Formula, Space group, System, Method, Remark, Result
non-crystalline Mo60Si15C25, -, quenched from the melt, DFT-PBEsol, some light atoms bonded to each other; a learned potential made the glass, density (ρ) 8.37 g/cm^3
polar orthorhombic (Pca21) ZrO2 with Nd on 6.25% of the cation sites and compensating vacancies on 1.56% of the O sites, -, "(111) film, εxx = εyy = +2%, single SQS cell (Zr30Nd2O63)", r2SCAN+rVV10, -, density ρ 5.946 g/cm^3; effective polar phonon frequency 265 cm⁻¹
non-crystalline Ta24Ti36N40, -, quenched from the melt, DFT-PBEsol, a learned potential made the glass, density (ρ) 9.04 g/cm^3
solid Ca(C13H25N2)2 (C13H25N2 has SMILES CC(=CC(C)=NC(C)(C)C)[N-]C(C)(C)C), -, "molecular solid, P21/c, 4 f.u. per primitive cell, assumed isostructural with the strontium analogue", rev-vdW-DF2, -, density ρ 1.099 g/cm^3; unique-axis lattice constant 11.218 angstrom
amorphous Ta54Si36N10, -, melt-quenched, DFT-PBEsol, a learned potential made the glass, density (ρ) 12.1 g/cm^3
amorphous Mo54N36O10, -, melt-quenched, DFT-PBEsol, not fully relaxed; a learned potential made the glass, density (ρ) 8.20 g/cm^3
crystalline Os3(CO)10H2, -, "molecular crystal, SG P-1, 2 f.u./primitive cell", rev-vdW-DF2, -, density ρ 3.614 g/cm^3; lowest optical phonon frequency at Γ 22 cm⁻¹
Al3Ti, I4/mmm, "antisite mixing between the sublattices, D022 structure, Bragg-Williams order parameter 0.75 (1 = perfect order, 0 = random), initialized ferromagnetically", DFT-PBEsol, relaxed without spin, density ρ 3.38 g/cm^3; volume change relative to the perfect crystal with the same number of lattice sites (uncertainty at least 0.5 percentage points) 1.4 %
amorphous Ta45C30N25, -, melt-quenched, DFT-PBEsol, some light atoms bonded to each other; a learned potential made the glass, density (ρ) 12.4 g/cm^3
"tetragonal (P42/nmc) HfO2 with Ca on 3.12% of the cation sites, compensating vacancies on 1.56% of the O sites and uncompensated vacancies on 1.56% of the O sites", -, "stress-free, one quasi-random Hf31CaO62 cell", r2SCAN+rVV10, "the tetragonal cell is distorted, and is tetragonal only on average", density ρ 10.287 g/cm^3; effective polar phonon frequency 236 cm⁻¹
non-crystalline Nb3Al, -, quenched from the melt, DFT-PBEsol, not fully relaxed; a learned potential made the glass, density (ρ) 7.21 g/cm^3; volume change from the Pm-3n crystal with as many atoms (uncertain by 0.5 points or more) 2.2 %
"La,V-codoped polar orthorhombic HfO2 (Pca2₁) with 3.12% La and 3.12% V on the cation sites", -, "0 GPa, Hf30LaVO64 quasirandom supercell, single configuration", r2SCAN+rVV10, -, density ρ 10.168 g/cm^3; effective polar phonon frequency 286 cm⁻¹
ZrN, Fm-3m, "Mo randomly substituted for Zr, concentration 6% on the zirconium sublattice, 2.9 per 100 sites overall", DFT-PBEsol, -, density ρ 7.49 g/cm^3; volume change relative to the perfect crystal with the same number of lattice sites (uncertainty at least 0.5 percentage points) -0.9 %
crystalline BiRh(O2CCF3)4, -, "molecular crystal, space group Pna2₁ (C₂ᵥ⁹, No. 33), Z = 4", rev-vdW-DF2, -, "density ρ 3.209 g/cm^3; length of the shortest crystallographic axis 9.880 angstrom; median(a, b, c) 12.345 angstrom; maximum lattice parameter, max(a, b, c) 12.965 angstrom"
Al, Fm-3m, "Ag randomly substituted for Al, N_defects/N_sites = 2.9/100", DFT-PBEsol, -, density ρ 3.01 g/cm^3; volume change relative to the perfect crystal with the same number of lattice sites (uncertainty at least 0.5 percentage points) -0.1 %
tetragonal (P42/nmc) ZrO2 with Sc on 6.25% of the cation sites and W on 3.12% of the cation sites, -, "stress-free, one quasi-random Zr29Sc2WO64 cell", r2SCAN+rVV10, -, density ρ 6.110 g/cm^3
non-crystalline Ti54W36N10, -, quenched from the melt, DFT-PBEsol, a learned potential made the glass, density (ρ) 10.2 g/cm^3
amorphous tin-zinc oxide with a cation ratio of Sn:Zn = 1:2, -, -, DFT-r2SCAN, a learned potential made the glass; this method missed its lab check, density 5.98 g/cm³
non-crystalline Ir36Ta24N40, -, quenched from the melt, DFT-PBEsol, "some light atoms bonded to each other; its elements have begun to separate, so it may depend on the cell's size; not fully relaxed; a learned potential made the glass", density (ρ) 14.6 g/cm^3
WC, P-6m2, "F randomly substituted for C, concentration 6% on the carbon sublattice, 2.9 per 100 sites overall", DFT-PBEsol, -, density ρ 15.7 g/cm^3; volume change relative to the perfect crystal with the same number of lattice sites (uncertainty at least 0.5 percentage points) 0.9 %
"Hf0.5Zr0.5O2:Gd,Si (P21/c monoclinic), Gd on 12.5% and Si on 6.25% of cation sites, compensating vacancies on 3.12% of O sites", -, "0 GPa, Hf13Zr13Gd4Si2O62 quasirandom supercell, single configuration", r2SCAN+rVV10, -, density ρ 7.602 g/cm^3; effective polar phonon frequency 340 cm⁻¹
m-phase HfO2 (P21/c) containing scandium at 6.25% and molybdenum at 3.12% of all cations, -, "0 GPa, Hf29Sc2MoO64 quasirandom supercell, single configuration", r2SCAN+rVV10, -, density ρ 9.719 g/cm^3; effective polar phonon frequency 344 cm⁻¹
"HfO2 with the monoclinic P21/c structure, Y acceptors on 12.5% of the cation sublattice, O-site vacancies (3.12%) providing charge compensation", -, "epitaxially strained to the (001) plane of the polar phase at -2% biaxial strain, in its own lowest-energy orientation, single Hf28Y4O62 SQS", r2SCAN+rVV10, -, density ρ 9.703 g/cm^3; effective polar phonon frequency 353 cm⁻¹